{"formula": "CsCl-type NiAl(110) / 4 atomic planes of bcc Ta(110) / CsCl-type NiAl(110) junction", "case": "listed from the bottom up, matched at 4:6:4 surface cells, each crystal's close-packed rows turned from the last one's by 16° then 16°", "xc": "r2SCAN", "remark": "an idealized interface", "net Bader charge per area of the lower NiAl [e/nm²]": -2.1, "net Bader charge per area of the Ta [e/nm²]": 4.3, "net Bader charge per area of the upper NiAl [e/nm²]": -2.1}
{"formula": "CsCl-type NiAl(110) / Si-terminated fluorite CoSi2(111) junction", "case": "listed from the bottom up, strained by up to 2.8%, each crystal's close-packed rows turned from the last one's by 9°", "xc": "r2SCAN", "remark": "an idealized interface", "net Bader charge per area of the lower NiAl [e/nm²]": 3.2, "net Bader charge per area of the upper CoSi2 [e/nm²]": -3.2}